{"compound": "CoTaTi", "space_group": "No. 69", "method": "r2SCAN meta-GGA", "number of 3d electrons per titanium atom in filled states": 2.9, "titanium 3d band centre (filled states only, Fermi level at zero) [eV]": -1.61, "number of 5d electrons per tantalum atom in filled states": 4.1, "tantalum 5d band centre (filled states only, Fermi level at zero) [eV]": -2.08, "number of 3d electrons per cobalt atom in filled states": 7.9, "cobalt 3d band centre (filled states only, Fermi level at zero) [eV]": -2.14}